Calculated properties

TmN(100) [Fm3̄m] on a Cu₂HgSiTe₄(110) [I4̄2m] substrate / r²SCAN+rVV10 with HSE06 band edges (remark: 4f levels left out) / valence offset (film less substrate): -0.76 eV / conduction offset (film less substrate): -0.52 eV
BaMoO₄(001) [I4₁/a] on a WSe₂(0001) [P6₃/mmc] substrate / r²SCAN+rVV10 with HSE06 band edges / valence offset (film less substrate): -2.93 eV / conduction offset (film less substrate): 1.18 eV
R-3 CrBr3(0001) on P42/mnm MgSb2O6(001) / r²SCAN+rVV10 with HSE06 band edges / valence offset (film less substrate): 0.29 eV / conduction offset (film less substrate): 0.02 eV
ZnSnAs₂(110) [I4̄2d] on an AgInS₂(110) [I4̄2d] substrate / HSE06 (remark: not checked against measurements) / valence offset (film less substrate): 0.96 eV / conduction offset (film less substrate): 0.17 eV
RbAlF₄(001) [P4/mbm] on a Ca₂V₂O₇(101) [P1̄] substrate / r²SCAN+rVV10 with HSE06 band edges / valence offset (film less substrate): -1.57 eV / conduction offset (film less substrate): 3.58 eV
InP(110) [F4̄3m] on a BaSrTi₂O₆(110) [I4mm] [perovskite (100)] substrate / r²SCAN+rVV10 with HSE06 band edges / valence offset (film less substrate): 1.94 eV / conduction offset (film less substrate): 0.02 eV
HfO₂(001) [P4₂/nmc] on a ScNbO₄(010) [P2/c] substrate / r²SCAN+rVV10 with HSE06 band edges / valence offset (film less substrate): 0.13 eV / conduction offset (film less substrate): 1.30 eV
GeAsSe(001) [Pnna] on a ZnSiN₂(010) [Pna2₁] substrate / r²SCAN+rVV10 with HSE06 band edges / valence offset (film less substrate): 0.22 eV / conduction offset (film less substrate): -2.38 eV
CaSb₂O₆(101̄2) [P3̄1m] on a Rb₂S₃(010) [Cmc2₁] substrate / r²SCAN+rVV10 with HSE06 band edges / valence offset (film less substrate): -3.43 eV / conduction offset (film less substrate): -1.02 eV
Al₅C₃N(0001) [P6₃/mmc] on an InGaP₂(112) [P4̄m2] [zincblende (110)] substrate / r²SCAN+rVV10 with HSE06 band edges / valence offset (film less substrate): 0.55 eV / conduction offset (film less substrate): 1.07 eV
Cu₂GeS₃(010) [Cc] on a GdGaO₃(100) [Pnma] substrate / r²SCAN+rVV10 with HSE06 band edges (remark: 4f levels left out) / valence offset (film less substrate): 3.68 eV / conduction offset (film less substrate): -0.91 eV
Fm-3m PbTe(111) on F-43m CdTe(111)B, fit 3 / HSE06 (remark: this method missed its lab check) / valence offset (film less substrate): 0.15 eV / conduction offset (film less substrate): -0.77 eV; vs measured: the interface of PbTe with CdTe: valence band offset 0.135 eV (in size, (111) face, PbTe on CdTe(111)B, photoemission), conduction band offset 1.145 eV (in size, (111) face, PbTe on CdTe(111)B, photoemission)
Pnnm RuAs2(010) on Pnma MgB4(001) / r²SCAN+rVV10 with HSE06 band edges / valence offset (film less substrate): -1.28 eV / conduction offset (film less substrate): -0.96 eV
GaSe(0001) [P6̄m2] on a SnSb₂Te₄(0001) [R3̄m] substrate / r²SCAN+rVV10 with HSE06 band edges / valence offset (film less substrate): -0.68 eV / conduction offset (film less substrate): 0.89 eV
NbBO₄(100) [I4₁/amd] on a HfO₂(111) [Fm3̄m] substrate / r²SCAN+rVV10 with HSE06 band edges / valence offset (film less substrate): 0.00 eV / conduction offset (film less substrate): -1.13 eV
P-3m1 BaMg2As2(0001) on I4/mmm Sr2ZnN2(001) / r²SCAN+rVV10 with HSE06 band edges / valence offset (film less substrate): 0.35 eV / conduction offset (film less substrate): 0.30 eV
CdS(112̄0) [P6₃mc] on a ScAuSn(110) [F4̄3m] substrate / r²SCAN+rVV10 with HSE06 band edges / valence offset (film less substrate): -1.90 eV / conduction offset (film less substrate): 0.14 eV
CaSe(100) [Fm3̄m] on a CsS(011) [Immm] substrate / r²SCAN+rVV10 with HSE06 band edges / valence offset (film less substrate): -0.78 eV / conduction offset (film less substrate): -0.63 eV
PbZrO₃(011) [Pbam] on a PtS₂(0001) [P3̄m1] substrate / r²SCAN+rVV10 with HSE06 band edges / valence offset (film less substrate): -1.10 eV / conduction offset (film less substrate): 1.23 eV
GaN(112̄0) [P6₃mc] on a SnO(001) [P4/nmm] substrate / r²SCAN+rVV10 with HSE06 band edges / valence offset (film less substrate): -1.08 eV / conduction offset (film less substrate): 1.88 eV
SrBiO₃(010) [P2₁/c] on a LiAlSi(110) [F4̄3m] substrate / r²SCAN+rVV10 with HSE06 band edges / valence offset (film less substrate): -0.95 eV / conduction offset (film less substrate): -0.33 eV
MgO(100) [Fm3̄m] on an AlSb(110) [F4̄3m] substrate / r²SCAN+rVV10 with HSE06 band edges / valence offset (film less substrate): -3.38 eV / conduction offset (film less substrate): 1.76 eV
TiO₂(110) [P4₂/mnm] on a RbLaO₂(101̄4) [R3̄m] substrate / r²SCAN+rVV10 with HSE06 band edges / valence offset (film less substrate): -0.78 eV / conduction offset (film less substrate): -2.15 eV
ZnSnP₂(100) [I4̄2d] on an InP(100) [F4̄3m] substrate, fit 2 / HSE06 (remark: not checked against measurements) / valence offset (film less substrate): 0.16 eV / conduction offset (film less substrate): 0.49 eV